r2SCAN meta-GGA gives trigonal HfNb₃C₂As₂ (space group P3m1) an occupied As 4s band center relative to the Fermi level of -11.87 eV, a n(As 4p) per atom summed over filled states of 3.6 and an occupied As 4p band center relative to the Fermi level of -3.92 eV.
r2SCAN+rVV10 gives TiSnSe3 (space group P21/m) an occupied Se 4p band center relative to the Fermi level of -3.40 eV.
r2SCAN+rVV10 gives SrGe2As2 (space group R-3m) an occupied As 4p band center relative to the Fermi level of -3.40 eV.
r2SCAN+rVV10 gives monoclinic La₃Te₂S₂ (space group C2/m) an occupied Te 5p band center relative to the Fermi level of -3.44 eV, a n(S 3p) per atom summed over filled states of 4.6 and an occupied S 3p band center relative to the Fermi level of -4.09 eV.
r2SCAN+rVV10 gives orthorhombic Sr₃SnBi₃ (space group Pnma) an occupied Bi 6p band center relative to the Fermi level of -2.20 eV.
r2SCAN meta-GGA predicts that tetragonal La₂Ni₄BiAs₃ (space group P4̄m2) has an occupied As 4p band center relative to the Fermi level of -3.96 eV.
r2SCAN meta-GGA predicts that cubic Fe₄SnP₁₂ (space group Im3̄) has an occupied P 3p band center relative to the Fermi level of -4.19 eV.
r2SCAN meta-GGA predicts that trigonal LiYCu₂As₂ (space group P3̄m1) has an occupied As 4p band center relative to the Fermi level of -3.96 eV.
r2SCAN+rVV10 gives tetragonal BaAg₂U₂S₇ (space group I4/mmm) an occupied U 5f band center relative to the Fermi level of -1.72 eV, a n(S 3p) per atom summed over filled states of 4.6 and an occupied S 3p band center relative to the Fermi level of -3.23 eV.
r2SCAN meta-GGA predicts that monoclinic Tm₂Fe₂Si₂C (space group C2/m) has an occupied C 2p band center relative to the Fermi level of -3.92 eV.
r2SCAN meta-GGA gives tetragonal Sn₃AsP₂ (space group I4/mmm) an occupied As 4p band center relative to the Fermi level of -3.47 eV, a n(P 3p) per atom summed over filled states of 3.7 and an occupied P 3p band center relative to the Fermi level of -3.40 eV.
r2SCAN meta-GGA gives tetragonal silver tin diselenide (AgSnSe₂) (space group P4/mmm) an occupied Se 4p band center relative to the Fermi level of -3.06 eV.
r2SCAN meta-GGA predicts that hexagonal GaTaSe₂ (space group P6̄m2) has an occupied Se 4p band center relative to the Fermi level of -3.59 eV.
r2SCAN meta-GGA predicts that monoclinic MnZrTiSe₄ (space group Cm) has an occupied Se 4p band center relative to the Fermi level of -3.75 eV.
r2SCAN+rVV10 predicts that orthorhombic LaTiBi₃ (space group Pbcm) has an occupied Bi 6s band center relative to the Fermi level of -10.84 eV, a n(Bi 6p) per atom summed over filled states of 3.4 and an occupied Bi 6p band center relative to the Fermi level of -2.46 eV.
r2SCAN+rVV10 predicts that Ag2CdGeTe2Se2 (space group Fmm2) has an occupied Se 4p band center relative to the Fermi level of -3.34 eV.
r2SCAN+rVV10 predicts that La6Sn2AsTe3 (space group C2/m) has an occupied Sn 5p band center relative to the Fermi level of -1.19 eV, a n(As 4s) per atom summed over filled states of 1.5, an occupied As 4s band center relative to the Fermi level of -10.44 eV, a n(As 4p) per atom summed over filled states of 3.8, an occupied As 4p band center relative to the Fermi level of -2.43 eV and a n(Te 5s) per atom summed over filled states of 1.6.
r2SCAN meta-GGA gives rhombohedral CuGePSe (space group R3m) an occupied P 3p band center relative to the Fermi level of -4.61 eV, a n(Se 4p) per atom summed over filled states of 4.7 and an occupied Se 4p band center relative to the Fermi level of -3.98 eV.
r2SCAN meta-GGA gives trigonal ScZrSnC (space group P3̄m1) an occupied Sn 5p band center relative to the Fermi level of -2.73 eV, a n(C 2p) per atom summed over filled states of 3.4 and an occupied C 2p band center relative to the Fermi level of -2.84 eV.
r2SCAN+rVV10 gives monoclinic Y₄As₂PTe (space group P2/m) an occupied P 3p band center relative to the Fermi level of -2.96 eV, a n(Te 5s) per atom summed over filled states of 1.6, an occupied Te 5s band center relative to the Fermi level of -12.67 eV, a n(Te 5p) per atom summed over filled states of 4.5 and an occupied Te 5p band center relative to the Fermi level of -4.29 eV.
r2SCAN meta-GGA gives orthorhombic uranium diarsenide (UAs₂) (space group Pnma) an occupied As 4p band center relative to the Fermi level of -2.81 eV.
r2SCAN+rVV10 gives rhombohedral Y₈Ge₃TeSe₄ (space group R3̄m) an occupied Te 5s band center relative to the Fermi level of -12.77 eV, a n(Te 5p) per atom summed over filled states of 4.4, an occupied Te 5p band center relative to the Fermi level of -4.39 eV, a n(Se 4p) per atom summed over filled states of 4.7 and an occupied Se 4p band center relative to the Fermi level of -4.63 eV.
r2SCAN meta-GGA gives monoclinic Fr₂Tl₃Sb (space group C2/c) an occupied Sb 5p band center relative to the Fermi level of -1.60 eV.
r2SCAN+rVV10 predicts that tetragonal Nb₂TeSe₈ (space group I422) has an occupied Se 4p band center relative to the Fermi level of -3.43 eV.
r2SCAN meta-GGA predicts that orthorhombic ordered ZrAsTe₀.₅S₀.₅ (space group Imm2) has an occupied Te 5s band center relative to the Fermi level of -11.26 eV, a n(Te 5p) per atom summed over filled states of 4.2, an occupied Te 5p band center relative to the Fermi level of -2.92 eV, a n(S 3p) per atom summed over filled states of 4.7 and an occupied S 3p band center relative to the Fermi level of -2.89 eV.
r2SCAN+rVV10 gives monoclinic La₆SnAs₂Te₃ (space group C2/m) an occupied Te 5s band center relative to the Fermi level of -11.89 eV, a n(Te 5p) per atom summed over filled states of 4.4 and an occupied Te 5p band center relative to the Fermi level of -3.63 eV.
r2SCAN+rVV10 gives orthorhombic BaYPdTe₃ (space group Cmcm) an occupied Te 5s band center relative to the Fermi level of -10.84 eV, a n(Te 5p) per atom summed over filled states of 4.7 and an occupied Te 5p band center relative to the Fermi level of -2.47 eV.
r2SCAN+rVV10 predicts that monoclinic InBi₄ (space group C2/m) has an occupied Bi 6p band center relative to the Fermi level of -2.70 eV.
r2SCAN+rVV10 gives monoclinic K₂TlPbBr₆ (space group P2₁/c) an occupied Pb 6s band center relative to the Fermi level of -7.09 eV, a n(Pb 6p) per atom summed over filled states of 1.5, a n(Br 4p) per atom summed over filled states of 5.5 and an occupied Br 4p band center relative to the Fermi level of -2.22 eV.
r2SCAN+rVV10 gives orthorhombic Sn₄Sb₃Se (space group Cmmm) an occupied Sb 5p band center relative to the Fermi level of -3.04 eV, a n(Se 4p) per atom summed over filled states of 4.4 and an occupied Se 4p band center relative to the Fermi level of -3.26 eV.
r2SCAN+rVV10 gives HgTl2S (space group R3m) an occupied S 3p band center relative to the Fermi level of -3.17 eV.
r2SCAN+rVV10 predicts that monoclinic Cs₂Pd₂ThTe₄ (space group C2/m) has an occupied Th 5f band center relative to the Fermi level of -1.31 eV, a n(Te 5s) per atom summed over filled states of 1.7, an occupied Te 5s band center relative to the Fermi level of -11.11 eV, a n(Te 5p) per atom summed over filled states of 4.6 and an occupied Te 5p band center relative to the Fermi level of -2.61 eV.